Compound & Space group & Functional & Lowest q = 0 optical phonon frequency ν_opt (minus sign if imaginary) [cm-1] \\
\hline
Zn2Cd3S2Se3 & R3m & GGA-PBEsol & 25.80 \\
Cu3Ag7 & P4mm & GGA-PBEsol & 41.34 \\